DFT results

A (1 1 0) slab of Ba2RuF8 (C2/m, #12) (top layer F, then Ba) was studied in r2SCAN meta-GGA, where its γ_surf equals 0.46 J m-2.
Within r2SCAN+rVV10, the (010) surface of HgZnTe2 (Pmc21) (ending in HgTe over Zn) is found to have a γ_surf of 0.26 J m-2.
Within r2SCAN meta-GGA, a (0 0 1) slab of Zn4BeS5 (I-4m2, #119) (top layer half a plane of Be, then S) is found to have a γ_surf of 0.79 J m-2.
A (1 1 1) slab of diamond-cubic germanium (Fd-3m, #227) (top layer Ge, then Ge) was studied in r2SCAN meta-GGA, where its γ_surf equals 1.35 J m-2. In the lab, the (111) surface of Ge (Fd-3m) shows a surface energy of 1.1 J/m² ((111) face).
Within r2SCAN+U, a (1 0 -1) slab of Ca5CoO6 (C2/m, #12) (top layer Ca5CoO6, then Ca5CoO6) is found to have a γ_surf of 0.77 J m-2.
Within r2SCAN+rVV10, a (1 0 0) slab of La3Pt3Bi4 (I-43d, #220) (top layer half a plane of La2Pt2, then 2 Bi) is found to have a γ_surf of 1.11 J m-2.
Within r2SCAN meta-GGA, a (10-10) slab of FeWN2 (P63/mmc, #194) (top layer N, then FeW) is found to have a γ_surf of 2.60 J m-2.
Within r2SCAN+rVV10, a (0 0 1) slab of LaSbS (P4/nmm, #129) (top layer S, then La) is found to have a γ_surf of 0.80 J m-2.